Calculated properties

According to r²SCAN+rVV10, a metal–insulator–metal stack (P42/nmc Hf0.5Zr0.5O2 (100) film, TaN (111) electrodes with Ta termination, short-circuited) (8 cation planes thick, ordered alloy, clamped to the polar phase's lattice, pseudocubic indices, fourfold axis in the plane along the polar phase's long axis, rock-salt TaN strained to fit the film, abrupt single-domain model, at the narrower of its two interfaces) (remark: not checked against measurements; some inner layers became distorted; an electrode reconstructed; the film reconstructed here) has an areal number density of film Hf to electrode Ta contacts of 12.6 per nm², a minimum distance between Hf in the film and Ta in the electrode of 2.98 Å and an avg. contact length, film Hf to electrode Ta of 3.31 Å.